Relaxed structures from a DFT study of the reaction TiCpCl3* → TiCpCl2* + Cl* on Al-terminated Al3Ti(110) precovered with 7.1 CH3 per nm²

They can include metastable forms and reference structures, such as a clean host or a free molecule. Learned potentials proposed many of the starting structures, and made any amorphous part.

A slab (Al66C10H30Ti18), relaxed in rev-vdW-DF2 with the first 48 atoms held:
124
Lattice="10.842 0 0 -2.7105 12.9145 0 0 0 30" pbc="T T F"
Al 1.355 2.152 6
Al 4.066 2.152 6
Al 6.776 2.152 6
Al 9.487 2.152 6
Al -1.355 6.457 6
Al 1.355 6.457 6
Al 4.066 6.457 6
Al 6.776 6.457 6
Al -1.355 10.762 6
Al 1.355 10.762 6
Al 4.066 10.762 6
Al 6.776 10.762 6
Al 0 0 7.355
Ti 2.711 0 7.355
Al 5.421 0 7.355
Ti 8.132 0 7.355
Ti 0 4.305 7.355
Al 2.71 4.305 7.355
Ti 5.421 4.305 7.355
Al 8.132 4.305 7.355
Al 0 8.61 7.355
Ti 2.711 8.61 7.355
Al 5.421 8.61 7.355
Ti 8.131 8.61 7.355
Al 1.355 2.152 8.71
Al 4.066 2.152 8.71
Al 6.776 2.152 8.71
Al 9.487 2.152 8.71
Al -1.355 6.457 8.71
Al 1.355 6.457 8.71
Al 4.066 6.457 8.71
Al 6.776 6.457 8.71
Al -1.355 10.762 8.71
Al 1.355 10.762 8.71
Al 4.066 10.762 8.71
Al 6.776 10.762 8.71
Ti 0 0 10.066
Al 2.711 0 10.066
Ti 5.421 0 10.066
Al 8.132 0 10.066
Al 0 4.305 10.066
Ti 2.71 4.305 10.066
Al 5.421 4.305 10.066
Ti 8.132 4.305 10.066
Ti 0 8.61 10.066
Al 2.711 8.61 10.066
Ti 5.421 8.61 10.066
Al 8.131 8.61 10.066
Al 9.47 2.162 11.283
Al -1.325 10.755 11.335
Al 1.339 2.14 11.435
Al 4.075 2.146 11.431
Al 1.37 6.435 11.425
Al 4.082 6.423 11.371
Al 9.479 6.436 11.417
Al 1.345 10.751 11.37
Al 4.069 10.77 11.44
Al 6.801 10.796 11.434
Al 6.781 2.179 11.468
Al 6.752 6.495 11.474
Ti 2.711 0.006 12.691
Ti 8.158 0.009 12.738
Ti -0.026 4.297 12.707
Ti 2.74 8.598 12.718
Ti 8.195 8.672 12.72
Ti 5.391 4.335 12.845
Al 2.66 4.216 12.895
Al 0.038 8.505 12.898
Al 5.462 8.735 12.939
Al -2.68 12.902 12.944
Al 8.094 4.385 12.951
Al 2.733 12.907 12.956
Al 9.475 2.158 13.844
Al 4.095 6.54 13.987
Al -1.27 10.721 13.976
Al 1.341 10.715 14.018
Al 4.046 2.013 14.194
Al -1.304 6.418 14.201
Al 1.411 6.539 14.249
Al 6.874 6.732 14.233
Al 1.292 2.203 14.267
Al 6.829 2.178 14.27
Al 4.044 10.766 14.291
Al 6.858 10.811 14.291
H 5.2 4.263 15.104
C 4.483 5.09 15.367
H 3.551 4.609 15.69
C 0.158 10.659 15.793
C 9.41 5.79 16.125
C 6.618 7.321 16.147
H -0.883 10.879 16.119
C 4.129 1.509 16.155
C 7.262 2.345 16.237
H 4.95 5.584 16.231
H 0.399 9.677 16.23
C 7.118 11.314 16.235
H 5.009 0.876 16.336
C 0.954 2.274 16.255
H -0.584 5.126 16.344
H 8.484 5.216 16.275
C 1.656 6.689 16.252
H 5.648 7.825 16.288
C 3.834 10.605 16.295
H 0.735 11.451 16.305
H 3.232 0.933 16.421
H 8.244 2.821 16.39
H 7.411 8.058 16.353
H 8.028 11.926 16.355
H -0.019 2.736 16.484
H 2.605 7.189 16.5
H 2.952 10.006 16.571
H 6.277 11.925 16.593
H 0.959 1.265 16.698
H 7.302 1.349 16.707
H 1.642 5.706 16.748
H 0.838 7.288 16.681
H 4.715 10.117 16.737
H 4.186 2.379 16.827
H 1.731 2.87 16.76
H 6.513 2.951 16.771
H 9.421 6.624 16.843
H 3.732 11.601 16.757
H 6.709 6.514 16.888
H 7.205 10.428 16.885
